{"compound": "Ba2BiTaO6", "space_group": "R-3", "system": "+1% uniaxial strain along [0001]", "method": "PBEsol", "cell volume per atom [Å³/atom]": 16}
{"compound": "ZnMg2O3", "space_group": "C2/m, #12", "system": "-2% (001) biaxial strain", "method": "PBEsol", "calculated Eg (direct) [eV]": 3.574}
{"compound": "AlIn2As2Sb", "space_group": "Imm2, #44", "method": "PET-OMat-S (machine-learned potential)", "bulk modulus B0 [GPa]": 48}
{"compound": "Ga3PAs2", "space_group": "P63mc, #186", "system": "+1.6% (10-10) biaxial strain", "method": "PBEsol", "directionally averaged hole effective mass (harmonic mean) [m_0]": 0.103, "strain energy per atom [meV per atom]": 4.992, "average in-plane stress (σxx + σyy)/2 (tensile > 0) [GPa]": 2.422}